Calculated properties

| Compound | Case | Functional | Remark | Result |
|---|---|---|---|---|
| the aqueous cleavage of the Ge-O bond of Ge(OH)3-OSiH3 (a cluster model of SiGe's oxide) by HCl | 3 further explicit waters, etchant at 1 mol/L, its parts already together, associative path | ωB97M-V/C-PCM//B3LYP-D4 | this method missed its lab check | Gibbs energy barrier at 25 °C (largest rise from the reactants or any minimum reached first) 27.3 kJ/mol; log10 of the Eyring rate per bond in s⁻¹ (25 °C, 1 mol/L of preassociated etchant) 8.0 |
| Si–N bond-breaking step in wet etching of silicon nitride by aqueous HF in the presence of H3O⁺ (Si(NH2)-NH at one corner of a Si4(NH)6 cage cluster, H at the others) | associative alternative to the most favorable pathway found, 1 M etchant as a preformed complex, 3 added explicit waters | ωB97M-V/SMD//B3LYP-D4 | this method missed its lab check; ωB97M-V's Si-N barriers are far below those from measured etch rates | Gibbs energy barrier at 25 °C (largest rise from the reactants or any minimum reached first) 32.0 kJ/mol |
| Si–O bond cleavage in Si(OH)2F-OSiH3 (SiO2 cluster model) by HO2⁻ in aqueous solution with the anion's O–O bond left intact | 1 M etchant, 3 more waters treated explicitly, associative channel | ωB97M-V/SMD//B3LYP-D4 | this method missed its lab check | Gibbs energy barrier at 25 °C (largest rise from the reactants or any minimum reached first) 66.1 kJ/mol; log10 of the Eyring rate per bond in s⁻¹ (25 °C, 1 mol/L of etchant) 1.2; log10 of the second-order Eyring rate constant per bond in L mol⁻¹ s⁻¹ (25 °C, dilute limit) 5.9 |
| aqueous cleavage of the Si-H bond of Si(BH3⁻)(SiH3)(OH)-H (a cluster model of silicon with boron) by HF2⁻ | 3 more waters included explicitly, 1 mol dm⁻³ etchant, proceeds directly with no adduct | ωB97M-V/SMD//B3LYP-D4 | this method missed its lab check; continuum solvation is poor at so high a charge | Gibbs energy barrier at 25 °C (largest rise from the reactants or any minimum reached first) 95.9 kJ/mol; log10 of the Eyring rate per bond in s⁻¹ (25 °C, 1 mol/L of etchant) -4.0; log10 of the second-order Eyring rate constant per bond in L mol⁻¹ s⁻¹ (25 °C, dilute limit) -4.0 |
| the aqueous oxidation of the Ge-Si bond of GeH3-SiH3 (a cluster model of SiGe) by H2O2 | 3 further explicit waters, etchant at 1 mol/L, an alternative to the lowest path found, one-step oxidation | DLPNO-CCSD(T)/CBS//B3LYP-D4 plus ωB97M-V/SMD solvation | this method missed its lab check; ωB97M-V's barriers for Ge and SiGe are far above those from measured etch rates | Gibbs energy barrier at 25 °C (largest rise from the reactants or any minimum reached first) 141.4 kJ/mol |
| aqueous cleavage of the Si-Si bond of SiH(OH)-SiH2 in the ring SiH(OH)(SiH2)3 (a cluster model of amorphous silicon) by OH⁻ | 3 added explicit waters, c(etchant) = 1 mol/L, direct no-adduct path instead of the lowest path located | ωB97M-V/C-PCM//B3LYP-D4 | this method missed its lab check | Gibbs energy barrier at 25 °C (largest rise from the reactants or any minimum reached first) 55.9 kJ/mol |
| Si–H bond-breaking reaction of Si(SiH3)(SnH3)(OH)–H, a cluster model for SiGeSn, with HF2⁻(aq) | 3 more waters included explicitly, 1 mol dm⁻³ etchant, proceeds directly with no adduct | ωB97M-V/C-PCM//B3LYP-D4 | this method missed its lab check; a lower path may exist | Gibbs energy barrier at 25 °C (largest rise from the reactants or any minimum reached first) 122.1 kJ/mol; log10 of the Eyring rate per bond in s⁻¹ (25 °C, 1 mol/L of etchant) -8.6 |
| cleavage of the Si–O bond in the borosilicate glass model cluster SiF3–OB(OH)2 by aqueous HF in the presence of H3O⁺ | associative reaction path, 1 M etchant as a preformed complex, 3 added explicit waters | r2SCAN-D4/SMD//B3LYP-D4 | this method missed its lab check | Gibbs energy barrier at 25 °C (largest rise from the reactants or any minimum reached first) 42.2 kJ/mol; log10 of the Eyring rate per bond in s⁻¹ (25 °C, 1 mol/L of preassociated etchant) 5.4 |